Relaxed structures from a DFT study of the etch step *Al + *OH + HCl(g) + H2O(g) → *Al-Cl + H2O(g) + H2O(g) (HCl turning OH into H2O, with H2O as the proton's relay) on amorphous Al2O3 with 7.2 OH per nm²

They can include metastable forms and reference structures, such as a clean host or a free molecule. Learned potentials proposed many of the starting structures, and made any amorphous part.

A slab (Al36ClH13O60), relaxed in r2SCAN+rVV10 with the first 52 atoms held:
110
Lattice="10.3634 0 0 -0.0736 10.699 0 0 0 27.5" pbc="T T F"
H 0.559 4.656 6
H 9.607 0.713 6.199
H 5.632 10.403 6.731
O 0.467 5.129 6.829
O 9.748 10.666 6.761
H 9.216 6.821 7.071
O 5.081 10.394 7.52
H 5.85 3.325 7.611
H 1.074 0.032 7.696
O 8.667 6.339 7.703
O 9.895 2.857 7.856
O 7.309 9.059 7.923
O 7.394 1.112 8.008
O 5.21 2.731 8.013
O 2.407 3.369 8.13
Al 9.449 4.684 8.081
Al 1.776 5.05 8.104
O 2.843 6.349 8.106
Al 8.641 10.293 8.097
O 1.708 0.529 8.281
Al 1.059 2.227 8.485
Al 5.694 1.061 8.626
O 7.882 4.029 8.639
O 9.609 8.793 8.656
Al 8.473 2.212 8.85
Al 5.698 9.097 8.78
Al 8.071 7.672 8.858
O 3.776 9.044 9.201
Al 3.864 3.176 9.336
O 0.419 4.942 9.326
O 9.387 0.712 9.424
Al 3.141 7.388 9.432
O 4.031 1.361 9.509
O 6.329 7.542 9.528
Al 2.936 10.63 9.5
O 5.972 10.427 9.972
Al 6.879 4.149 10.114
O 0.801 2.328 10.245
O 5.134 4.168 10.174
Al 10.305 8.272 10.16
O 1.593 7.613 10.329
O 9.011 7.104 10.36
O 7.605 2.534 10.503
O 2.728 4.054 10.619
Al 0.226 0.58 10.739
O 4.096 6.629 10.674
Al 0.954 4.024 10.781
O 1.936 10.629 10.955
O 7.274 5.504 11.122
Al 5.875 6.843 11.183
O 9.971 9.604 11.252
Al 4.009 4.947 11.604
Al 5.886 10.118 11.641
Al 8.89 5.93 11.7
O 10.057 4.549 11.952
Al 8.013 1.818 12.091
Al 1.992 7.267 12.081
O 9.743 1.326 12.211
O 6.376 8.45 12.194
O 4.388 10.528 12.508
O 6.883 0.553 12.578
O 2.48 5.652 12.571
O 5.236 5.973 12.621
O 0.278 7.431 12.671
Al 2.55 10.403 12.684
O 4.517 3.567 12.769
Al 10.095 9.129 12.896
O 2.734 8.541 13.057
O 7.627 3.121 13.18
O 2.313 1.425 13.328
O 8.619 5.929 13.51
O 0.879 10.228 13.535
Al 0.394 1.208 13.716
Al 3.494 2.591 13.834
Al 6.012 3.334 13.788
Al 9.683 4.366 13.812
Al 7.072 8.509 13.876
Al 5.362 0.235 14.036
O 8.822 8.619 13.962
O 0.312 2.92 14.332
Al 2.274 5.363 14.32
Al 5.139 6.146 14.327
O 5.068 1.905 14.498
O 0.554 5.517 14.535
Al 9.967 7.044 14.458
H 1.251 3.253 14.655
O 2.633 3.747 14.798
O 6.499 7.147 14.804
O 6.628 9.995 14.789
O 9.392 0.931 14.922
O 6.052 4.719 14.917
O 3.501 6.593 14.863
Al 2.848 8.332 14.91
O 3.896 9.941 14.927
Al 7.65 5.631 15.098
O 1.009 8.045 15.191
O 8.661 4.137 15.34
Al 8.049 10.656 15.67
Al 9.168 2.515 15.873
O 8.867 6.746 15.937
H 3.892 10.104 15.887
H 0.885 8.221 16.135
H 8.582 7.588 16.35
O 7.609 1.562 16.377
O 8.491 9.41 16.789
H 7.046 1.754 17.127
Cl 3.005 8.529 17.19
O 10.137 2.461 17.281
H 0.293 3.206 17.578
H 9.003 9.637 17.567
